Calculated properties

Formula  Space group  Functional  Result
Pb2CmSbO6  C2/c, monoclinic  DFT-r2SCAN  net magnetisation 0.00 μB per formula unit
Cm(CO3)2  Cc, monoclinic  DFT-r2SCAN  net magnetisation 6 μB per formula unit; spontaneous magnetization 0.66 T